Computed values

- Mn2FeSi (F-43m): HSE (remark: not the ground state; doubtful; without LO-TO splitting) top zone-centre optical mode 264 cm⁻¹
- SrCoO2 (P3121): r²SCAN magnetic moment per atom 0.75 Bohr magnetons per atom
- Ga2SeTe2 (Imm2), +2% isotropic strain within the (001) plane: r²SCAN total (electronic + ionic) dielectric constant 11.5
- Au2AgZn (Cmmm): HSE wavenumber of the lowest-lying optical phonon at the Brillouin zone centre (negative if imaginary) 26.32 cm⁻¹
- RhPTe (P213): LAK theoretical E_gap 0.98 eV
- Ni2Te (Cmcm), +1.5% isotropic strain within the (010) plane: LDA DOS within ~0.2 eV of EF 1.065 states/eV per atom, E_strain 2.518 meV atom⁻¹, half-trace of the in-plane stress tensor (compression negative) 1.551 GPa
- In2SbN (P-4m2): GGA-PBEsol DOS within ~0.4 eV of EF 0.463 states/eV per atom
- RbHCl2 (I4/mcm): RPA@r2SCAN E_f -1.40 eV per atom
- Mg3TiAg4 (P4/mmm), fixed Mg3ScAg4 cell: HSE theoretical E_gap 0.00 eV
- Hf2TaSe2Te4 (P3m1): rVV10 DOS within ~0.2 eV of EF 0.419 states/eV per atom, polycrystalline shear modulus in the Voigt-Reuss-Hill approximation 22.29 GPa, aggregate Young's modulus Y (VRH) 54.80 GPa, elastic stiffness constant C11 92.55 GPa, elastic stiffness constant C12 20.43 GPa, elastic stiffness constant C13 12.93 GPa
- KTlH2I4 (I422): r²SCAN (remark: doubtful) electron band mass 0.40 m0
- FeNbF6 (Fm-3m), +0.5% isotropic strain within the (001) plane: GGA-PBEsol D_calc 3.397 g/cm³, average nearest-neighbor distance 1.974 Å, shortest center-to-vertex distance in the Fe coordination polyhedron 2.020 Å, distance from Fe to its farthest first-shell neighbor 2.045 Å, strain perpendicular to the (001) plane -0.200 %